Simulation summary

We ran r²SCAN+D3(BJ)-ATM on AgRb2Cl7 (010) (C2/m, #12) (t_film = 10.3 Å) and found that its valence band maximum below the vacuum level is 7.18 eV.
We ran r²SCAN on Pd2Nb (100) (I4/mmm, #139) (t_film = 8.4 Å) and found that its γ_surf is 2.46 J m-2.
We ran r²SCAN on the neutral Vac_Y defect (site 3 of 3) in Zn4Y3Sr (P4/mmm, #123) (32 atoms/cell) and found that its average DOS within approximately ±0.4 eV of the Fermi level is 0.638 states/eV per atom.
We ran r²SCAN on GaCu2RhSc4 (10-10) (R-3m, #166) (t_film = 6.6 Å) and found that its workfunction is 3.47 eV.
When MgCd3S3Se (P3m1) is calculated with MACE-MPA-0 (machine-learned potential), the formation enthalpy is -0.82 eV/atom.
We ran r²SCAN on Pb3SSe2 (P21/m, #11) and found that its computed direct band gap is 0.684 eV.
When GaZnMg (11-20) (P-6m2, #187) (t_film = 6.5 Å) is calculated with PBEsol+D3(BJ) (remark: doubtful: it includes the strain energy of another functional's geometry), the γ_surf is 1.32 J m-2.
When the Mg_Ag defect in SnAg2SSe2 (Cm, #8) (1 in every 12 substituted) is calculated with N12 (remark: doubtful: it includes the strain energy of another functional's geometry), the substitution energy E_sub is -1.43 eV.
We ran r²SCAN on Sn3Co4Mn4Ti4Ge (P-43m, #215) and found that its ΔE_mix vs. F-43m TiMnCoGe and F-43m TiMnCoSn is 13.48 meV atom⁻¹.
We ran PBEsol on the neutral Cr_Ti defect in TiCrAgS4 (P2/m, #10) (28 atoms/cell) and found that its total magnetization of the cell is 14 μ_B and its largest single-site spin moment (m_max) is 2.527 μ_B.
When the neutral C_i defect in AgPd3Hf2 (P4mm, #99) (24 atoms/cell) is calculated with r²SCAN, the maximum atomic displacement in the host lattice is 0.225 Å.
We ran vdW-DF3-opt1 on a (10-10) film of Sr2LaAg6 (about 14 Å thick ({11-20} on the underlying hexagonal axes)) and found that its computed band-gap energy is 0.00 eV.
We ran r²SCAN on a neutral Ru-on-V antisite in VRuCoPt (Pmmm) (32-atom cell) and found that its mean outward displacement of first-shell atoms from the defect site is 0.009 Å and its maximum atomic displacement in the host lattice is 0.037 Å.
When gallium orthovanadate (C2/m, #12) is calculated with PBEsol, the formation enthalpy is -2.16 eV/atom.
We ran HSE06 on the Pt_Cu defect in AlCu2Ti3 (P4/mmm, #123) (1 in every 8 substituted) and found that its average DOS within approximately ±0.4 eV of the Fermi level is 0.756 states/eV per atom.
We ran BEEF-vdW on Ga4Cu2NiSr (10-10) (R-3m, #166) (t_film = 3.6 Å) and found that its workfunction is 4.11 eV.